DFT results

## the gas-phase reaction Si(allyl)Cl3 → SiCl3 + allyl
CCSD(T)//PBE0-D3(BJ) results
remark: not checked against measurements; the program warned about an electronic state
ΔH_diss(298 K) of the bond: 326.9 kJ/mol

## the gas-phase reaction MgCp(iPr) → MgCp + iPr
CCSD(T)//PBE0-D3(BJ) results
remark: not checked against measurements
ΔH_diss(298 K) of the bond: 221.7 kJ/mol

## the gas-phase reaction MoCl4(OiPr) → MoCl4 + OiPr
PBE0-D3(BJ) results
remark: not checked against measurements
ΔH_diss(298 K) of the bond: 226.2 kJ/mol
reaction entropy change at 298 K, 1 bar: 173 J/(mol K)

## the gas-phase reaction LaCl3(CO) → LaCl3 + CO
ωB97M(2)//PBE0-D3(BJ) results
remark: not checked against measurements
ΔH_diss(298 K) of the bond: 46.4 kJ/mol